compound	system	method	remark	result
clean Si(001)-2×1	band of the antisymmetric Ge-Si stretch of Si bonded to two Cl and two Ge (mixed with the skeletal bend at Si bonded to two Cl and two Ge; one mode per cell) at the reacting site after the step SiCl2(g) → SiCl2* (at neighbouring atoms of two dimers in one row (bare Ge and bare Ge)), 2.4 nm² cell	r²SCAN+rVV10	the product may have lower forms	d_avg of the bonds involved in the stretching mode 2.460 Å; bond-parallel Cartesian force constant k∥ between the two bonded atoms 5.5 eV/Å²; participation of the named motion in the band 67 %
hydroxylated (0001) surface of hexagonal La₂O₃ with 10.0 OH groups per square nanometer	band of the O-H stretch of hydrogen-bonded OH bonded to Hf and two La (one mode per cell) at the reacting site before the step O-HfCl3* + H2O → O-HfCl2(OH)* + HCl (earlier: HfCl4 binds at O-H and loses Cl as HCl), cell area 1.2 nm²	PBEsol	one of several forms of this termination	d_avg of the bonds involved in the stretching mode 1.007 Å
OH-terminated α-cristobalite SiO₂(101) with 4.9 single Si-OH groups per nm²	band of the O-H stretch of weakly hydrogen-bonded OH bonded to Si (2 modes per cell) at the reacting site before the step O-HfCl3* + H2O2 → O-HfCl2(OOH)* + HCl (earlier: HfCl4 binds at O-H and loses Cl as HCl), cell area 1.6 nm²	r²SCAN+rVV10	-	d_avg of the bonds involved in the stretching mode 0.963 Å; bond-parallel Cartesian force constant k∥ between the two bonded atoms 49.1 eV/Å²; hydrogen-bond length from H to Cl or O 2.54 Å
amorphous InGaZnO₄ with a surface OH density of 6.9 nm⁻²	band of the Ga-O stretch of OH bonded to Ga (the lower in wavenumber of 2 such; one mode per cell) at the reacting site before the step O-ZrCl3* + H2O → O-ZrCl2(OH)* + HCl (earlier: ZrCl4 binds at O-H and loses Cl as HCl), cell area 1.2 nm²	PBEsol	one small patch, and a learned potential made the glass; other bonds also changed, which the equation doesn't show	d_avg of the bonds involved in the stretching mode 1.815 Å
β-Si₃N₄(0001) covered with NH₂ (6.0 nm⁻²) and NH (6.0 nm⁻²)	band of the Mo-C stretch of C bonded to Mo and O (mixed with the torsion of NH2 bonded to Si; the lower in wavenumber of 2 such; one mode per cell) at the reacting site after the step Mo(CO)6 → Mo(CO)5* + CO, cell area 1.5 nm²	r²SCAN+rVV10	the product may have lower forms	d_avg of the bonds involved in the stretching mode 2.025 Å; bond-parallel Cartesian force constant k∥ between the two bonded atoms 5.6 eV/Å²
AlN(10-10), with one NH2 on each top Al and one H on each top N	band of the symmetric N-H stretch of hydrogen-bonded NH2 bonded to Al and Hf (one mode per cell) at the reacting site after the step N-H* + N-Hf(NH2)3* → (N)2Hf(NH2)2* + NH3 (earlier: HfCl4 binds at N-H and loses Cl as HCl, then NH3 replaces the grafted group's Cl with NH2, releasing HCl (three times)), 0.9 nm² cell	r²SCAN+rVV10	the product may have lower forms	d_avg of the bonds involved in the stretching mode 1.025 Å; bond-parallel Cartesian force constant k∥ between the two bonded atoms 36.9 eV/Å²; dHB(H···N) 2.20 Å
bare InAs(110)	band of the In-Cl stretch of Cl bonded to In (one mode per cell) at the reacting site after the step MoO2Cl2 → MoO2Cl* + Cl*, 1.6 nm² cell	rev-vdW-DF2	the product may have lower forms	d_avg of the bonds involved in the stretching mode 2.409 Å
Ge(111), with one H on each top Ge atom	band of the Ge-H stretch of GeH bonded to three Ge (5 modes per cell) at the reacting site before the step Ge-H* + SiMe3(NMe2) → Ge-SiMe3* + HNMe2, 1.2 nm² cell	rev-vdW-DF2	-	d_avg of the bonds involved in the stretching mode 1.560 Å
H-covered In0.5Ga0.5P(001)-2×2	band of the symmetric C-H stretch of CH3 bonded to Zn (one mode per cell) at the reacting site after the step Zn(CH3)2(g) + H* → ZnCH3* + CH4(g) (at a surface P atom; with one H on each dimer), 1.3 nm² cell	rev-vdW-DF2	the product may have lower forms	d_avg of the bonds involved in the stretching mode 1.100 Å
amorphous HfO₂ with a surface OH density of 6.7 nm⁻²	band of the antisymmetric Hf-O stretch of O bonded to three Hf (mixed with the skeletal bend at Hf bonded to two Cl and four O; Hf-O stretch of O bonded to two Hf; one mode per cell) at the reacting site after the step O-H* + O-HfCl3* → (O)2HfCl2* + HCl (earlier: HfCl4 binds at O-H and loses Cl as HCl), cell area 1.2 nm²	PBEsol	one small patch, and a learned potential made the glass; the product may have lower forms	d_avg of the bonds involved in the stretching mode 2.032 Å
clean (0001) surface of ruthenium	band of the Mo-O stretch of O bonded to Mo (one mode per cell) at the reacting site after the step MoO2Cl* → MoO2* + Cl* (earlier: MoO2Cl2 dissociates at its bond to Cl), cell area 1.0 nm²	rev-vdW-DF2	the product may have lower forms	d_avg of the bonds involved in the stretching mode 1.710 Å
clean (110) surface of molybdenum	band of the symmetric Mo-C stretch of C bonded to three Mo and O (one mode per cell) at the reacting site after the step Ru(dmbd)(CO)3 → Ru(dmbd)(CO)2* + CO* (dmbd = 2,3-dimethylbutadiene), cell area 1.1 nm²	PBEsol	the product may have lower forms	d_avg of the bonds involved in the stretching mode 2.092 Å
hydroxylated α-Al₂O₃(0001) (15.3 bridging OH/nm²)	band of the symmetric Si-C stretch of CH3 bonded to Si (one mode per cell) at the reacting site before the step O-SiMe3* + Al2Me6 → O-Al2Me5* + SiMe4 (earlier: SiMe3(NMe2) binds at O-H and loses NMe2 as HNMe2), cell area 1.4 nm²	PBEsol	-	d_avg of the bonds involved in the stretching mode 1.887 Å
2×1 Si₀.₇₅Ge₀.₂₅(001) with an adlayer of hydrogen everywhere but the reacting site	band of the antisymmetric Si-H stretch of SiH3 bonded to Si (4 modes per cell) at the reacting site after the step Si2H6(g) → SiH3* + SiH3* (at the two atoms of one dimer (bare Si and bare Si)), cell area 2.4 nm²	r²SCAN+rVV10	the product may have lower forms	d_avg of the bonds involved in the stretching mode 1.486 Å; bond-parallel Cartesian force constant k∥ between the two bonded atoms 16.5 eV/Å²